Simulation summary

formula; case; method; remark; q_Bader of the reacting Cu atom at the transition state [e]; q_Bader of the reacting Hf atom at the transition state [e]; q_Bader of the reacting O atom at the transition state [e]
clean Cu(111); "reaction Hf(OtBu)4 → Hf(OtBu)3* + OtBu* (Hf(OtBu)4 = tetrakis(tert-butoxo)hafnium) at a full inhibitor layer of butanethiol (bound by BuSH → C4H9S* + ½ H2; 6.1 per nm²), surface cell area 1.48 nm²"; r2SCAN+rVV10; "a surface atom is drawn up, over an unknown barrier; an inhibitor lifts off the surface, over an unknown barrier; an unconfirmed saddle; includes a rearrangement of the surface; the inhibitors move aside, over an unknown barrier"; 0.48; 2.51; -1.16